DFT results

We ran vdW-DF2 on CuIn₂S₄ (I4̄, #82) and found that its near-Fermi-level density of states (DOS, window half-width ≈ 0.2 eV) is 0.764 states/eV per atom.
We ran PBEsol on FePd₇ (Fm3̄m, #225) (biaxial ε∥ = +2.25%, (110) plane) and found that its near-Fermi-level density of states (DOS, window half-width ≈ 0.2 eV) is 1.343 states/eV per atom, its spin polarisation of the electronic states near the Fermi level is -32.73 %, its maximum local spin moment is 3.324 μB, its MAE (positive for easy axis) is 0.006 meV atom⁻¹, its uniaxial magnetocrystalline anisotropy constant Ku (positive for easy axis) is 0.063 MJ/m³ and its M_orb for the most magnetic atomic species is 0.080 μB.
We ran WC on face-centered tetragonal indium metal and found that its near-Fermi-level density of states (DOS, window half-width ≈ 0.2 eV) is 0.440 states/eV per atom and its mean carrier speed at the Fermi energy is 14.96 10⁵ m/s.
We ran AM05 on TaZn₇ (Fm3̄m, #225) and found that its near-Fermi-level density of states (DOS, window half-width ≈ 0.2 eV) is 0.257 states/eV per atom.
When Ta₂V₄FeIr (Pm, #6) is calculated with HSE06, the near-Fermi-level density of states (DOS, window half-width ≈ 0.2 eV) is 0.411 states/eV per atom.
When Li₇Sn (P1̄, #2) is calculated with r²SCAN, the near-Fermi-level density of states (DOS, window half-width ≈ 0.2 eV) is 0.281 states/eV per atom, the Voigt–Reuss–Hill shear modulus is 10.06 GPa, the modulus of elasticity (Hill average) is 25.84 GPa, the isotropic Poisson ratio (VRH) is 0.283, the longitudinal wave speed cL in a polycrystal is 4.265 km s⁻¹ and the transverse elastic wave velocity in the polycrystal is 2.345 km s⁻¹.
We ran r2SCAN+rVV10 on HfWCN (P3m1, #156) and found that its near-Fermi-level density of states (DOS, window half-width ≈ 0.2 eV) is 0.305 states/eV per atom.
We ran vdW-DF3-opt2 on ditantalum boride (I4/mcm, #140) and found that its near-Fermi-level density of states (DOS, window half-width ≈ 0.2 eV) is 0.465 states/eV per atom.
We ran OFR2 on PtPdNi₅ (Imm2, #44) and found that its near-Fermi-level density of states (DOS, window half-width ≈ 0.2 eV) is 1.366 states/eV per atom, its spin polarisation of the electronic states near the Fermi level is -72.95 % and its maximum local spin moment is 0.753 μB.
When AuTaS₃ (Cmcm, #63) (external pressure of 8 GPa) is calculated with r²SCAN, the near-Fermi-level density of states (DOS, window half-width ≈ 0.2 eV) is 0.043 states/eV per atom.
When yttrium monoantimonide (P4/mmm, #123) is calculated with OFR2, the near-Fermi-level density of states (DOS, window half-width ≈ 0.2 eV) is 0.728 states/eV per atom and the mean carrier speed at the Fermi energy is 3.547 10⁵ m/s.
When Rh2Zn3Pt3 (C222) is calculated with OFR2, the near-Fermi-level density of states (DOS, window half-width ≈ 0.2 eV) is 0.849 states/eV per atom.
When molybdenum (uniaxially strained by +1.2% along [001]) is calculated with WC, the near-Fermi-level density of states (DOS, window half-width ≈ 0.2 eV) is 0.631 states/eV per atom and the mean carrier speed at the Fermi energy is 7.798 10⁵ m/s.
We ran HISS on Pu₂Pt₂Pb (P4/mbm, #127) and found that its near-Fermi-level density of states (DOS, window half-width ≈ 0.2 eV) is 0.398 states/eV per atom, its spin polarisation of the electronic states near the Fermi level is 26.73 % and its maximum local spin moment is 4.790 μB.
We ran HSE06 on Pt₅CuP (P4/mmm, #123) (biaxial ε∥ = -0.75%, (001) plane) and found that its near-Fermi-level density of states (DOS, window half-width ≈ 0.2 eV) is 0.477 states/eV per atom.
When VCrB2 (Amm2) (+2.25% biaxial strain in the (001) plane) is calculated with SCAN+rVV10, the near-Fermi-level density of states (DOS, window half-width ≈ 0.2 eV) is 0.530 states/eV per atom and the mean carrier speed at the Fermi energy is 3.592 10⁵ m/s.
We ran LAK on Hf₃S₄SeTe (P3m1, #156) and found that its near-Fermi-level density of states (DOS, window half-width ≈ 0.2 eV) is 0.188 states/eV per atom.
When niobium trisulphide (Cmcm, #63) is calculated with r2SCAN+D3(BJ), the near-Fermi-level density of states (DOS, window half-width ≈ 0.2 eV) is 0.247 states/eV per atom.
We ran r²SCAN on Ta2W3Ni (C2) (at 8 GPa) and found that its near-Fermi-level density of states (DOS, window half-width ≈ 0.2 eV) is 0.861 states/eV per atom.
When Sc₂AsSb (R3̄m, #166) is calculated with r²SCAN, the near-Fermi-level density of states (DOS, window half-width ≈ 0.2 eV) is 0.151 states/eV per atom and the mean carrier speed at the Fermi energy is 6.665 10⁵ m/s.
We ran r²SCAN on HfTiSiGe (P2₁/m, #11) and found that its near-Fermi-level density of states (DOS, window half-width ≈ 0.2 eV) is 0.367 states/eV per atom.
We ran optB88-vdW on PdHF₆ (C2/m, #12) (biaxial ε∥ = -0.75%, (001) plane) (remark: doubtful: the average over energy may be far from the value at the Fermi level itself, and can even change the other way) and found that its near-Fermi-level density of states (DOS, window half-width ≈ 0.2 eV) is 0.751 states/eV per atom.
When CdCu₂ZnO₄ (Pmmm, #47) is calculated with LDA (VWN), the near-Fermi-level density of states (DOS, window half-width ≈ 0.2 eV) is 0.382 states/eV per atom.
When Ti2Cu3 (P4/nmm) (+3.6% biaxial strain in the (001) plane) is calculated with PBEsol, the near-Fermi-level density of states (DOS, window half-width ≈ 0.2 eV) is 0.511 states/eV per atom, the spin polarisation of the electronic states near the Fermi level is 2.90 %, the maximum local spin moment is 0.208 μB, the E(ε) − E(0) is 24.55 meV atom⁻¹ and the mean biaxial stress (tension positive) is 7.924 GPa.
We ran LAK on inverse perovskite Sc₃InN (external pressure of 1.5 GPa) and found that its near-Fermi-level density of states (DOS, window half-width ≈ 0.2 eV) is 0.500 states/eV per atom.
We ran revTPSS on CrPt₆Pb (P4/mmm, #123) and found that its near-Fermi-level density of states (DOS, window half-width ≈ 0.2 eV) is 1.018 states/eV per atom, its spin polarisation of the electronic states near the Fermi level is 51.40 % and its maximum local spin moment is 2.774 μB.
When Pd₂GeSi (P2₁, #4) is calculated with LDA, the near-Fermi-level density of states (DOS, window half-width ≈ 0.2 eV) is 0.286 states/eV per atom.
When CoRhPtNi (Pmmm, #47) is calculated with LDA, the near-Fermi-level density of states (DOS, window half-width ≈ 0.2 eV) is 1.496 states/eV per atom, the mean carrier speed at the Fermi energy is 2.865 10⁵ m/s, the spin polarisation of the electronic states near the Fermi level is -22.78 % and the maximum local spin moment is 1.700 μB.
When Ni₂GeSi (P4/nmm, #129) (biaxial ε∥ = -1.5%, (001) plane) is calculated with r²SCAN (remark: doubtful), the near-Fermi-level density of states (DOS, window half-width ≈ 0.2 eV) is 0.280 states/eV per atom and the E(ε) − E(0) is 5.032 meV atom⁻¹.
As measured, unstrained Fe0.5Ni0.5 (alloy, Fm-3m) has an ordered moment of 2.54 μB (single crystal, for Fe, 300 K, disordered, neutron scattering). When L10 NiFe (strained +3.38% in shear between [001] and [100]) is calculated with PBEsol, the near-Fermi-level density of states (DOS, window half-width ≈ 0.2 eV) is 0.648 states/eV per atom, the mean carrier speed at the Fermi energy is 4.482 10⁵ m/s, the spin polarisation of the electronic states near the Fermi level is -31.36 %, the maximum local spin moment is 2.531 μB, the E(ε) − E(0) is 5.648 meV atom⁻¹ and the shear stress σs is 4.927 GPa.
When TaW₈ (I4/mmm, #139) is calculated with OFR2, the near-Fermi-level density of states (DOS, window half-width ≈ 0.2 eV) is 0.401 states/eV per atom.
We ran LDA (VWN) on Mn₆FeGaO₂ (Fm3̄m, #225) and found that its near-Fermi-level density of states (DOS, window half-width ≈ 0.2 eV) is 0.680 states/eV per atom, its spin polarisation of the electronic states near the Fermi level is -17.02 % and its maximum local spin moment is 2.886 μB.